Calculations on β-Ga2O3/β-Al0.25Ga1.75O3 on β-Al0.5Ga1.5O3(−201) with a dielectric-dependent hybrid+SOC yield a conduction band offset (second layer relative to the first layer) of 0.179 eV, a calculated band gap of the first layer of 5.163 eV and a calculated band gap of the second layer of 5.361 eV.

Calculations on the GaP1−xSbx (x = 0.625)/In0.8125Al0.1875As0.3125P0.6875 heterojunction on a (001) InP substrate with HSE06+SOC yield a conduction band offset (second layer relative to the first layer) of -0.322 eV, a valence band offset (first layer relative to the second layer) of 0.756 eV, a calculated band gap of the first layer of 0.979 eV and a calculated band gap of the second layer of 1.413 eV.

Calculations on the GaAs/In0.5625Al0.1875Ga0.25P heterojunction on a (001) GaAs substrate with HSE06+SOC yield a conduction band offset (second layer relative to the first layer) of 0.245 eV, a valence band offset (first layer relative to the second layer) of 0.536 eV, a calculated band gap of the first layer of 1.304 eV and a calculated band gap of the second layer of 2.085 eV.

Calculations on the AlxGa1−xSb (x = 0.3125)/AlxGa1−xSb (x = 0.1875) heterojunction on a (110) GaSb substrate with HSE06+SOC yield a conduction band offset (second layer relative to the first layer) of -0.129 eV, a valence band offset (first layer relative to the second layer) of -0.051 eV, a calculated band gap of the first layer of 0.983 eV and a calculated band gap of the second layer of 0.802 eV.